Calculations on the electron-impact fragmentation of SiF3O gas into the cation SiF3⁺ and the atomic anion O⁻ with r2SCAN-D4//ωB97X-D3(BJ) (remark: not checked against measurements) yield a 0 K thermochemical threshold energy of 12.69 eV. Calculations on an O atom (neighbours Zn at 1.94 Å (which has 4 O), In at 2.07 Å (5 O), Zn at 2.07 Å (5 O), In at 2.12 Å (5 O); 2.98 Å from the defect) at an O vacancy (charge +1; the missing O was bonded to 1 In and 2 Zn; nearest metals In at 2.0 Å, Zn at 2.0 Å, Zn at 2.5 Å, In at 3.4 Å and In at 3.4 Å) in amorphous In-Ga-Zn oxide (In:Ga:Zn = 1:3:2) with LAK on r2SCAN geometries (remark: a learned potential made the glass; this form is never the stable one in HSE06) yield a s-projected atomic spin population (PAW sphere) of 0.006 electrons and a spin-up minus spin-down p occupancy of the atom's PAW sphere of 0.054 electrons. Calculations on MoO2Cl2 adsorbed on a full inhibitor layer of trimethoxy(propyl)silane (bound by Si(nPr)(OMe)3 + H* → SiC5H13O2* + CH4O; 2.5 per nm²), less one molecule per cell, on amorphous HfO2 surface with an OH density of 6.7 nm⁻² (1.19 nm² supercell) with HSE06-D3(BJ)//r2SCAN+rVV10 (remark: not checked against measurements; includes a rearrangement of the surface; one patch of a glass that a learned potential made) yield an energy change on adsorption of the intact molecule (negative if bound) of -1.64 eV. With rev-vdW-DF2, we obtain for RhHCl2 on Al/Rh-terminated RhAl(110) (remark: this method missed its lab check) a formation energy relative to Rh(s), HCl(g) and H2(g) of -1.82 eV. Calculations on tetragonal (P42/nmc) Hf0.5Zr0.5O2 with Al on 12.5% of the cation sites, Ge on 6.25% of the cation sites and compensating vacancies on 3.12% of the O sites (stress-free, one quasi-random Hf13Zr13Al4Ge2O62 cell) with DFT (LDA) (remark: the same calculation in r2SCAN+rVV10 missed its lab check; the tetragonal cell is distorted, and is tetragonal only on average) yield an ε_r^S (static, mean) of 24.3, a smallest principal value of ε_r^S (static) of 19.8, an intermediate principal component of the static permittivity tensor (clamped) of 23.8 and a largest principal static relative permittivity ε^S of 29.3. Calculations on MoOCl4 adsorbed on a full inhibitor layer of bis(dimethylamino)dimethylsilane (bound by SiMe2(NMe2)2 → SiC6H17N2* + ½ H2; 2.0 per nm²) on clean molybdenum (110) surface (1.54 nm² supercell) with transition-state theory on r2SCAN+rVV10 (remark: not checked against measurements; the adsorbed precursor is ionized, so this holds only at about one per cell; with estimated vibrations) yield a k_B T² d ln k_des/dT for molecular desorption at 400 °C of 2.86 eV, a lg(A/s⁻¹) for desorption of the undissociated molecule, T = 400 °C of 16.6, a base-10 logarithm of the rate constant for desorption of the intact molecule in s⁻¹ at 250 °C of -11.0, a base-10 logarithm of the rate constant for desorption of the intact molecule in s⁻¹ at 400 °C of -4.9 and a base-10 logarithm of the rate constant for desorption of the intact molecule in s⁻¹ at 550 °C of -1.0. With HSE06 on r2SCAN geometries, we obtain for an O atom (bonded to 1 In and 3 Zn; 3.94 Å from the defect) at an O vacancy (charge 0; the missing O was bonded to 1 In and 3 Zn; nearest metals Zn at 1.7 Å, Zn at 1.9 Å, In at 2.2 Å, Zn at 2.4 Å and Zn at 3.1 Å) in amorphous In-Zn oxide (In:Zn = 1:3) (remark: such values missed their lab check; a learned potential made the glass; it may ionize in a larger cell) a ¹⁷O NMR quadrupolar coupling parameter C_Q of 1.55 MHz. Calculations on the reaction Si-N + HF → Si-F + H-N of one molecule with one Si-N bond in amorphous SiN:H containing 20 at.% hydrogen (modeled as Si44N62H26) (reactant state with the molecule at one representative scissile bond (1.76 Å), target Si centre bound to 4 N, leaving-group N bound to 3 Si at 120° and 122° to the scissile bond) with r2SCAN+rVV10 (remark: the glass is a bond-switching model) yield a Bader charge on the attacked Si atom of 3.08 e, a Bader charge on the leaving N atom of -2.29 e, a Bader effective charge of the F atom originating from the molecule of -0.80 e and an atoms-in-molecules (AIM) net charge of the transferred hydrogen of 0.69 e. Calculations on bixbyite-type Y2O3(111) prehydroxylated with 3.1 OH/nm² in bridge sites, after uptake of 2.1 HF/nm² (1.94 nm² surface cell) with HSE06//r2SCAN+rVV10 yield a modification-induced vacuum level shift, measured against the potential deep inside the slab of -0.62 eV. With RPBE//r2SCAN+rVV10, we obtain for the removal of one surface atom as H2O(g) on bixbyite-type In2O3(111) prehydroxylated with 3.4 OH/nm² in bridge sites, after uptake of 3.4 HCl/nm² (1.78 nm² surface cell) (remark: not checked against measurements; a rebuilt layer, which a real surface needn't reach; an upper bound) a ΔE_removal at the most favorable site found, with any ligands drawn from the surface of 0.31 eV. Calculations on an inhibitor layer of hexamethyldisilazane (bound by SiMe3(NHSiMe3) + H* → SiC3H9* + SiC3H11N) on amorphous Al2O3 surface with an OH density of 7.2 nm⁻² (1.11 nm² supercell) with rev-vdW-DF2//r2SCAN+rVV10 (remark: r2SCAN+rVV10 missed its lab check on layers' densities and losses; one patch of a glass that a learned potential made; the slab has a lower form; this layer may not form) yield a maximum coverage before sites run out or added molecules gain over 0.5 eV less than the first of 2.7 molecules per nm². With scalar-relativistic r2SCAN, we obtain for an isolated pair of neutral Mg and Br atoms (lowest electronic state found, head-on collision, by centre-of-mass energy) (remark: not checked against measurements) a distance of closest approach r_0 at E = 1 eV of 1.752 Å, a distance of closest approach r_0 at E = 3 eV of 1.670 Å, a distance of closest approach r_0 at E = 10 eV of 1.493 Å, a distance of closest approach r_0 at E = 30 eV of 1.246 Å, a distance of closest approach r_0 at E = 100 eV of 0.931 Å and a distance of closest approach r_0 at E = 1000 eV of 0.4748 Å. With r2SCAN ΔSCF on HSE06 geometries, we obtain for an O atom (bonded to 3 Ga at 1.84 to 1.93 Å; 5.5 Å into the β-Ga2O3 from the interface) in a stack of β-phase Ga2O3(010) with an amorphous SiO2 overlayer (remark: atoms' shifts narrowly missed their lab check; one small model of the interface) an O 1s core-level shift relative to the mean binding energy inside the β-Ga2O3 of -0.23 eV. Calculations on an antiparallel-stacked SnS2 bilayer (interlayer sliding, AbC AcB → AbC BaC) (in-plane lattice strained -4% along both axes, site letters run upward, cations lowercase and anions uppercase) with DFT (LDA) (remark: not checked against measurements; the LDA lacks long-range dispersion) yield an interlayer BE of 10.27 meV/Å^2. With DD-PBE0, we obtain for a-In-Ga-Zn-O (In:Ga:Zn = 4:1:1) containing an O_i defect (at a site where it rests at charge 0 as a peroxide ion, with O bonded to Zn at 2.08 Å, In at 2.16 Å, and O bonded to In at 2.18 Å, In at 2.31 Å, Zn at 2.36 Å) (remark: a learned potential made the glass; not checked against measurements, and a related check on crystals missed; one site in one model) a (0/-2) thermodynamic transition level below the conduction band edge of 0.81 eV and a (0/-2) thermodynamic transition level above the valence band edge of 2.15 eV. With detailed balance with unit sticking on RPBE//rev-vdW-DF2, we obtain for WOCl adspecies on the Si termination of tetragonal WSi2(112) (remark: the same calculation in rev-vdW-DF2 missed its lab check on binding energies) a log₁₀ of the desorption rate coefficient in s⁻¹ at 200 °C of -33.4, a log₁₀ of the desorption rate coefficient in s⁻¹ at 300 °C of -24.4 and a log₁₀ of the desorption rate coefficient in s⁻¹ at 400 °C of -18.0. With scalar-relativistic ωB97M-V, we obtain for an isolated pair of neutral Hg and Pb atoms (lowest electronic state found, relative to the separate atoms) (remark: not checked against measurements; lacks spin-orbit coupling, which matters here) a V(r = 2 Å) of 5.614 eV, a V(r = 2.2 Å) of 2.018 eV, a V(r = 2.4 Å) of 0.485 eV, a V(r = 2.6 Å) of -0.127 eV and a V(r = 2.8 Å) of -0.330 eV. Calculations on the aqueous cleavage of the Si-O bond of Si(OH)3-OC2H5 (a cluster model of deposited SiO2) by F⁻ (3 additional explicit H₂O, etchant at 1 mol L⁻¹, associative reaction path) with PBE0-D3(BJ)/SMD//B3LYP-D4 (remark: this method missed its lab check) yield a reactant-complex free energy at 25 °C, referenced to the free reactants of 7.8 kJ/mol, a Gibbs energy of activation Δ‡G for TS1 measured from the isolated reactants (formation of the Si-F bond, 25 °C) of 45.7 kJ/mol, a G_rel of the intermediate (adduct, 25 °C, separated reactants as reference) of 32.1 kJ/mol, a ΔG(separated reactants → TS2) for Si–O bond cleavage with 2 transfers of H at 25 °C of 72.5 kJ/mol and a Gibbs free energy of the product complex relative to the separated reactants at 25 °C of 20.1 kJ/mol. With r2SCAN+rVV10, we obtain for the hydroxylated (0001) face of hexagonal-phase La2O3 in a rearranged configuration with OH, after exchanging 7.5 OH per square nanometer for fluorine (1.20 nm² surface cell) (remark: from a provisional projection) a mean ICOHP per F–La bond, added F with 3 La neighbours of -2.62 eV and a ⟨ICOBI⟩(F–La), added F, CN_La = 3 of 0.29. With rev-vdW-DF2, we obtain for Ni(Me-amd) adsorbed on Ni-terminated δ-Ni2Si(100) (axes b < a < c) (Me-amd: N,N'-dimethylacetamidinate) (remark: this method missed its lab check) a formation energy referenced to solid Ni and gas-phase CH4, NH3 and H2 of 2.85 eV. Calculations on an O atom (bonded to 2 Ga and 1 Zn; 2.52 Å from the defect) at an O vacancy holding one H (charge -1; as H on metal; the missing O was bonded to 2 Ga and 2 Zn; nearest metals Zn at 2.0 Å, Ga at 2.0 Å, Zn at 2.0 Å, Ga at 2.4 Å and Zn at 3.3 Å) in amorphous InGaZnO4 (a-InGaZnO4) with DFT (r2SCAN) (remark: not checked against measurements; a learned potential made the glass; metals trap two of the electrons, and in HSE06 such forms are almost never as stable as charge +1; without the cell's charged background, about 0.2 eV higher per unit of positive charge; with the core hole its sign may differ) yield an initial-state O 1s core-level binding energy shift relative to the O average in the defect-free film of 0.12 eV and an initial-state oxygen 1s core-electron binding energy minus that of the same atom without the defect of -0.13 eV. With PBEsol (partly with r2SCAN force constants) + T-matrix and Boltzmann transport, we obtain for molybdenum at the silicon position (Mo_{Si}) in 4H-SiC (4H polytype, quasi-cubic Si site, charge q = 0, spin moment 2 μ_B, defect density 1 × 10²⁰ cm⁻³) (remark: the same calculation in r2SCAN missed its lab check; leaves out scattering by the defect's spin or reorientation; from a small supercell, whose images affect the defect strongly) an average inverse relaxation time for phonon-defect scattering at 2 THz of 1.5 ns⁻¹, an average inverse relaxation time for phonon-defect scattering at 3 THz of 150 ns⁻¹, an average inverse relaxation time for phonon-defect scattering at 4 THz of 210 ns⁻¹, an average inverse relaxation time for phonon-defect scattering at 6 THz of 77 ns⁻¹, an average inverse relaxation time for phonon-defect scattering at 8 THz of 79 ns⁻¹ and an average inverse relaxation time for phonon-defect scattering at 12 THz of 77 ns⁻¹. Calculations on the oxidative attack of H2O2 on the Si–Si bond of Si(OH)3–SiH3 (a cluster representing silicon) in water (stepwise oxidative pathway, 1 M etchant, 2 added explicit waters) with LC-ωPBE-D3(BJ)/SMD//B3LYP-D4 (remark: this method missed its lab check) yield a reactant-complex free energy at 25 °C, referenced to the free reactants of 18.0 kJ/mol, a G(first intermediate, adduct) − G(separated reactants) at 25 °C of 83.6 kJ/mol, a Gibbs energy ΔG of the 2nd intermediate (addition complex) relative to the infinitely separated reactants at 25 °C of 59.4 kJ/mol, a Gibbs energy of the third transition state relative to the separated reactants (Si-O forms, Si-Si breaks, O-O breaks and H transfer, 25 °C) of 113.5 kJ/mol and a Gibbs free energy of the product complex relative to the separated reactants at 25 °C of -525.2 kJ/mol. Calculations on the gas-phase dissociative ionization e⁻ + Ir(hfac)(cod) → Ir(hfac)⁺ + cod + 2 e⁻ (cod: 1,5-cyclooctadiene, hfac: hexafluoroacetylacetonato) with ωB97M-V//ωB97X-D3(BJ) (remark: not checked against measurements) yield a 0 K thermochemical threshold energy of 12.90 eV. With r2SCAN+rVV10, we obtain for TiO2:Sc,F (α-PbO2 structure, 1 Sc_Ti and 1 F_O per cell of 16 f.u.) (minimum-energy configuration among those examined, symmetry P1, at zero applied stress) (remark: not checked against measurements; the α-PbO2-type cell's phonons weren't tested) an average bond length d_av of Ti of 1.939 Å, an effective coordination number of Ti of 5.5, an average bond length d_av of Sc of 2.058 Å and an effective coordination number of Sc of 5.9. With DFT (r2SCAN), we obtain for Pca2₁ HfO2 with 6.25% Gd on cation sites, compensated by vacancies on 1.56% of O sites (film orientation (001), biaxial strain +1%, alloy model: one Hf30Gd2O63 SQS, domain state: single, tensor axes: 1 = long axis, 3 = P direction from the fluorite reference) (remark: not checked against measurements) an elastic constant C44 of 87 GPa, an elastic constant C55 of 70 GPa and an elastic constant C66 of 108 GPa. Calculations on a phosphorus vacancy (V_{P}) in zinc-blende InP (μ_tot(q = +2) = 1 μB, μ_tot(q = +1) = 0 μB) with hybrid DFT (HSE06) (remark: one charge is never the lowest (negative U); one vibration describes it poorly; such values missed their lab check) yield a ħΩ (charge +2, +2/+1 configuration coordinate) of 6 meV, a Huang-Rhys parameter for charge state +1, from the relaxed geometry of charge state +2 of 67, a ħΩ (charge +1, +2/+1 configuration coordinate) of 9 meV and a photoluminescence linewidth at 0 K for recombination of a conduction-band electron with the defect in charge state +2 of 0.14 eV. Calculations on the surface reaction CH3CH2CH_ads → CH3CH2C_ads + H_ads on single-crystal Ru(0001) with r2SCAN+rVV10//rev-vdW-DF2 (remark: not checked against measurements) yield a reaction energy relative to isolated adsorbed species, without coadsorbate interactions of -0.78 eV. Calculations on the vapor-phase oxidative addition (OA) step Ir(CH2CHCH2)(CO)3 + SiH2Cl2 → Ir(CH2CHCH2)(SiH2Cl)Cl(CO)3 with ωB97X-D3(BJ) yield an entropy change from separated reactants to the transition state on the singlet potential energy surface at 298 K and 1 bar of -171.4 J/(mol K) and a ZPE contribution to ΔH‡ relative to the separated reactants on the singlet surface of 1.0 kJ/mol. With HSE06 ΔSCF on r2SCAN geometries, we obtain for gold at the gallium position (Au_{Ga}) in β-Ga2O3 in C2/m, #12 (charge 0, on the Ga site with 6 O at 1.94 to 2.07 Å, atom: Au with 6 O at 2.00 to 2.49 Å, part of the defect) (remark: such values missed their lab check, which had only other elements; the frozen core may make Au's shifts too large) an Au 4f core-level binding energy shift relative to substitutional Au on the Ga site in charge state -2 of 3.41 eV. With scalar-relativistic CCSD(T), we obtain for an isolated neutral Al–Rb atom pair (lowest electronic state found, classical scattering, repulsive part of the potential, vs. center-of-mass energy) (remark: not checked against measurements) a cross section for momentum transfer at an energy of 100 eV of 3.93 Å², a cross section for momentum transfer at an energy of 300 eV of 2.12 Å², a cross section for momentum transfer at an energy of 1000 eV of 1.02 Å² and a cross section for momentum transfer at an energy of 3000 eV of 0.466 Å². With HISS, we obtain for a N2_i molecule in a-In-Ga-Zn-O at an In:Ga:Zn atomic ratio of 1:2:1 (void-adjacent site where it sits as molecular N2 in charge state 0, neither N bonded to a metal, E_F at the CBM, relative to N2 gas) (remark: a learned potential made the glass; not checked against measurements; without dispersion; one site in one model; includes a lasting rearrangement of the glass) an E^f (q = 0) of 1.16 eV.